Compound	Space group	Case	Theory	Remark	Result
PdNiTe(010) surface	Pnma, no. 62	3.7 Å thick	DFT-r2SCAN	-	electron affinity χ 4.52 eV
Bi<sub>3</sub>S<sub>4</sub>	R-3m, no. 166	-	rVV10	without LO-TO splitting	ω<sub>max</sub>(Γ) 237 cm⁻¹